(2×2)-O_fcc/Ir(111) at θ_O = 0.25, surface Ir atom (bonded to 9 Ir, and to N of the adsorbate; 1.0 Å below the adsorbate-free surface's top heavy atom; one of 2 alike) beside intact adsorbed Hf(NMe2)4, adsorbed at an areal density of 0.98/nm² | r2SCAN ΔSCF on r2SCAN+rVV10 geometries (remark: its lab check passed, but had no case like this) | Ir 4f7/2 XPS peak position on a Fermi-referenced binding-energy scale calibrated with one measured line 60.46 eV | Ir 4f7/2 chemical shift referenced to the substrate's own Ir 4f7/2 line -0.35 eV | initial-state Ir 4f7/2 chemical shift referenced to the substrate signal -0.46 eV | Ir 4f7/2 core-level shift from the substrate line (final-state part only) 0.11 eV